Formula & Symmetry & Case & Functional & Remark & Result & experimental value \\
\hline
SSe$_{3}$Sn$_{2}$ & P3m1 & - & PBE+D3(BJ) & - & lattice parameter a 3.797 Å; c 11.91 Å; theoretical density 5.653 g/cm3; mean nearest-neighbour (NN) spacing 2.686 Å; minimum first-shell coordination distance d$_{min}$ of Sn 2.627 Å; largest Sn–ligand distance in the first coordination shell 2.720 Å & - \\
Ge$_{2}$HfO$_{8}$Zr & I$\bar{4}$ & +1% (001) biaxial strain & GGA-PBE & - & lattice parameter a 4.950 Å; c 10.55 Å; theoretical density 6.974 g/cm3; mean nearest-neighbour (NN) spacing 1.863 Å; minimum first-shell coordination distance d$_{min}$ of Hf 2.154 Å; largest Hf–ligand distance in the first coordination shell 2.270 Å & - \\
Ba$_{2}$FeO$_{6}$Te & I4/mmm & - & GGA-PBEsol & - & lattice parameter a 5.768 Å; c 8.156 Å; theoretical density 6.781 g/cm3; mean nearest-neighbour (NN) spacing 2.206 Å & - \\
PbCdSSe & R3m & at 4 GPa & GGA-PBEsol & - & lattice parameter a 4.007 Å; c 19.54 Å; theoretical density 7.892 g/cm3; mean nearest-neighbour (NN) spacing 2.765 Å; minimum first-shell coordination distance d$_{min}$ of Se 2.786 Å; largest Se–ligand distance in the first coordination shell 2.959 Å & - \\
Co$_{3}$K$_{2}$O$_{6}$Rb$_{2}$ & C2/m & - & PBE+U & - & lattice parameter a 9.379 Å; b 6.310 Å; c 7.987 Å; β (conventional cell) 91.60 degrees & - \\
O$_{4}$Sn$_{3}$Zn & R3m & P = 1 GPa & rev-vdW-DF2 & - & lattice parameter a 3.721 Å; c 33.40 Å; theoretical density 6.040 g/cm3; mean nearest-neighbour (NN) spacing 2.149 Å & - \\
Mg$_{5}$O$_{6}$Zn & C2/m & -1.5% (010) biaxial strain & GGA-PBE & - & lattice parameter a 15.42 Å; b 3.039 Å; c 5.141 Å; theoretical density 4.136 g/cm3; mean nearest-neighbour (NN) spacing 2.092 Å; minimum first-shell coordination distance d$_{min}$ of O 2.082 Å & - \\
AsAuClTl & P3m1 & P = 2 GPa & rev-vdW-DF2 & - & lattice parameter a 4.257 Å; c 7.316 Å; theoretical density 7.401 g/cm3; mean nearest-neighbour (NN) spacing 2.658 Å & - \\
Hf$_{3}$Se$_{8}$Te$_{2}$V$_{2}$ & P3m1 & [1$\bar{1}$00] axis strained uniaxially by -0.75% & PBE+D3(BJ) & - & lattice parameter a 3.606 Å; c 30.13 Å; theoretical density 7.420 g/cm3; mean nearest-neighbour (NN) spacing 2.621 Å; minimum first-shell coordination distance d$_{min}$ of V 2.526 Å; largest V–ligand distance in the first coordination shell 2.542 Å & - \\
Cd$_{3}$MgS$_{6}$Zn$_{2}$ & P3m1 & [1$\bar{1}$00] axis strained uniaxially by +1.5% & GGA-PBE & - & lattice parameter a 4.077 Å; c 19.88 Å; theoretical density 4.018 g/cm3; mean nearest-neighbour (NN) spacing 2.453 Å; minimum first-shell coordination distance d$_{min}$ of Mg 2.459 Å; largest Mg–ligand distance in the first coordination shell 2.474 Å & - \\
TiSi3C4 & P-4m2 & +1.2% uniaxial strain along [001] & GGA-PBEsol & - & lattice parameter a 3.116 Å; c 9.086 Å; theoretical density 3.392 g/cm3; mean nearest-neighbour (NN) spacing 1.910 Å; minimum first-shell coordination distance d$_{min}$ of Ti 2.016 Å; largest Ti–ligand distance in the first coordination shell 2.016 Å & - \\
Co$_{2}$K$_{3}$O$_{4}$ & Cmcm & - & PBE+U & - & lattice parameter a 6.147 Å; b 9.234 Å; c 10.69 Å & - \\
O$_{6}$PbSrTi$_{2}$ & P4/mmm & +2% (001) biaxial strain & r²SCAN & - & lattice parameter a 3.998 Å; c 7.742 Å; theoretical density 6.527 g/cm3; mean nearest-neighbour (NN) spacing 2.129 Å; minimum first-shell coordination distance d$_{min}$ of Sr 2.759 Å; largest Sr–ligand distance in the first coordination shell 2.827 Å & - \\
Cu$_{2}$FeSiTe$_{4}$ & Fmm2 & - & GGA-PBEsol & - & lattice parameter a 8.310 Å; b 8.334 Å; c 11.71 Å; theoretical density 5.908 g/cm3; mean nearest-neighbour (NN) spacing 2.536 Å; minimum first-shell coordination distance d$_{min}$ of Cu 2.526 Å & - \\
Cd$_{7}$Si & P4/mmm & [001] axis strained uniaxially by +1% & GGA-PBEsol & doubtful: the k-mesh, or the interpolation on it, may be too coarse & lattice parameter a 4.312 Å; c 8.847 Å; mean nearest-neighbour (NN) spacing 3.049 Å; minimum first-shell coordination distance d$_{min}$ of Si 3.049 Å; largest Si–ligand distance in the first coordination shell 3.062 Å & - \\
defect chalcopyrite In$_{2}$Se$_{4}$Zn & - & - & GGA-PBEsol & - & lattice parameter a 5.668 Å; c 11.48 Å; theoretical density 5.501 g/cm3; mean nearest-neighbour (NN) spacing 2.499 Å & a = 5.711, c = 11.42 Å (defect chalcopyrite, 298 K), density 5.44 g/cm³ (defect chalcopyrite) \\